MS2 predicts that an atomically thin sheet of SnPbO2 (uniaxially strained in-plane by +0.5%, normal to a shortest lattice vector) has an electron effective mass of 0.49 m0.

WC gives LaAs3O8 [#8] (at 3 GPa) an electron effective mass of 1.39 m0.

DFT (LDA) predicts that Cu3AgO2 [#64] (biaxially strained by +1% in the (001) plane) has an electron effective mass of 0.84 m0.

rev-vdW-DF2 predicts that ordered W0.5Mo0.5SSe [#187] has an electron effective mass of 0.64 m0.

DFT (PBEsol) predicts that ordered Cd0.75Zn0.25Se [#6] has an electron effective mass of 0.06 m0.

DFT (r2SCAN) predicts that an atomically thin sheet of ScGeBiTe4 has an electron effective mass of 0.51 m0.

DFT (PBE) predicts that TiZrPbSnO6 [#25] (remark: doubtful) has an electron effective mass of 0.98 m0.

DFT (r2SCAN) predicts that Mg2GeSiN4 [Pc] (+4.5% shear strain between [100] and [010]) has an electron effective mass of 0.31 m0.

r²SCAN+rVV10 gives Ge2SbBiTe5 [P3m1] an electron effective mass of 0.18 m0.

DFT (r2SCAN) gives K3BiCl6 [Fm-3m] an electron effective mass of 0.71 m0.

optB88-vdW gives trigonal Se (+2% [0001] uniaxial strain) an electron effective mass of 0.10 m0.

DFT (LDA) predicts that ordered In0.75Al0.25P0.25As0.75 [#160] (biaxially strained by +0.75% in the (0001) plane) (remark: doubtful: the gap is so narrow that the bands may be inverted) has an electron effective mass of 0.02 m0.

PBE+U gives Ti2GeO6 [#21] an electron effective mass of 1.54 m0.

DFT (r2SCAN) gives CaSr2F6 [#71] (at 5 GPa) an electron effective mass of 0.54 m0.

GLLB-SC gives Sn2GeSeTe2 [#156] (biaxially strained by -0.5% in the (0001) plane) an electron effective mass of 0.15 m0.

PBE+D3(BJ) gives ordered Mo0.75W0.25S2 [#25] (biaxially strained by -0.8% in the (010) plane) (remark: doubtful) an electron effective mass of 0.66 m0.

DFT (PBE) predicts that HfGe2SnO8 [#115] has an electron effective mass of 0.19 m0.

GFN1-xTB (tight binding) predicts that ordered Zr0.25Ti0.75O2 [#65] (biaxially strained by -1.6% in the (010) plane) (remark: doubtful) has an electron effective mass of 1.52 m0.

DFT (PBE) gives B3NP2 [#44] an electron effective mass of 0.38 m0.

PBE+D3(BJ) predicts that CrO3 [#40] (remark: doubtful: the k-points may have missed a band edge, or a crossing of bands) has an electron effective mass of 6.83 m0.

DFT (PBEsol) gives ordered Cd0.875Zn0.125Se [#156] (under +1.2% shear between [11-20] and [0001]) an electron effective mass of 0.06 m0.

DFT (PBEsol) gives NaAsSeTe [#160] an electron effective mass of 0.12 m0.

DFT (PBE) gives SnGeC14 [P-4m2] an electron effective mass of 0.42 m0.

DFT (PBEsol) gives Hf2ScNaO6 [#121] (remark: doubtful) an electron effective mass of 3.86 m0.